an isolated pair of neutral Na and Pt atoms (lowest electronic state found, relative to the separate atoms) was studied in scalar-relativistic PBE0 (remark: not checked against measurements), where its interaction energy (0.25 Å apart) equals 8168.2 eV, its interaction energy (0.3 Å apart) equals 5216.9 eV, its interaction energy (0.35 Å apart) equals 3500.2 eV, its interaction energy (0.4 Å apart) equals 2444.0 eV, its interaction energy (0.45 Å apart) equals 1749.8 eV and its interaction energy (0.5 Å apart) equals 1271.7 eV.
Within r2SCAN+rVV10, (cyclopentadienyl)tris(dimethylamido)hafnium adsorbed on a full inhibitor layer of butylphosphonic acid (bound by BuPO3H2 + OH* → PC4H10O3* + H2O; 3.3 per nm²), less one molecule per cell, on amorphous HfO2 film surface with an areal OH density of 6.7/nm² (supercell area of 1.19 nm²) (remark: not checked against measurements; one patch of a glass that a learned potential made) is found to have a molecular adsorption energy (negative if bound) of -1.22 eV.